Calculated properties

Within RPBE, Co-for-Ru substitution at the Σ7 [-111] (321) symmetrical tilt GB of RuAl (CsCl prototype) (1.0 at/nm² of solute) (remark: not checked against measurements) is found to have a minimum E_seg with respect to an equivalent bulk RuAl site (negative if bound) of -0.30 eV.